CaPd2Cu3 (space group P6/mmm), (10-10) surface / r²SCAN / surface energy 1.37 J/m2
YVO₃(201) (space group Pnma, #62) / r2SCAN+U+rVV10 / surface energy 1.86 J/m2
Mn4Co3 (space group R-3), (10-11) surface / r²SCAN / surface energy 2.45 J/m2
ScGa₁₅Te₈Se₃₂(100) (space group I4̄, #82) / r²SCAN / surface energy 0.24 J/m2
Hf₄SnN₃(101̄0) (space group P6₃/mmc, #194) / r²SCAN / surface energy 1.75 J/m2
YRu₃Si₂(202̄1) (space group P6/mmm, #191) / GGA-PBEsol / surface energy 2.07 J/m2
ScBe₂(101̄1) (space group P6/mmm, #191) / r2SCAN+rVV10 / surface energy 1.51 J/m2
Cd₂TeSe(110) (space group I4̄2d, #122) / r²SCAN / surface energy 0.30 J/m2
HfCuGe (space group I4/mmm), (110) surface / r²SCAN / surface energy 1.66 J/m2
rocksalt PaAs(100) / r²SCAN / surface energy 1.11 J/m2
La₆Ir₃Pd(103̄) (space group P2₁/m, #11) / r²SCAN (remark: perhaps lowered by a distortion) / surface energy 0.68 J/m2
Ti₆Ga₂C(0001) (space group P3̄m1, #164) / r²SCAN / surface energy 1.91 J/m2
HfPd5 (space group C2/m), (010) surface / r2SCAN+rVV10 / surface energy 2.08 J/m2
Ru₄Al₃B₂(100) (space group P4/mmm, #123) / r²SCAN / surface energy 2.26 J/m2
Lu₂MgNi₉(101̄4) (space group R3m, #160) / r²SCAN / surface energy 2.07 J/m2
TaGe (space group Pnma), (210) surface / r²SCAN / surface energy 0.85 J/m2